Simulation summary

hybrid DFT (HSE06) gives the complex formed by an oxygen-for-nitrogen substitution and a boron vacancy defect in h-BN (space group P6_3/mmc, #194) (C2v center of charge 0, computed at the host's experimental unit-cell dimensions) a mean O–B distance (defect O to 2 B neighbours) of 1.384 Å.